Calculations on O-deficient site (V_O) with added N close to the a-SiO2/a-InGaZnO4 interface (at a depth of 3.3 Å in amorphous InGaZnO4 from interface 1) with HSE (remark: one site in one model; includes a wider rearrangement of the stack; a lower structure may be missing; not checked against measurements) yield a binding energy (positive if bound) relative to a free N atom (charge +2 before and after) of 1.47 eV and a binding energy (positive if bound) relative to a free N atom (Fermi level at the CBM of amorphous InGaZnO4) of 3.82 eV.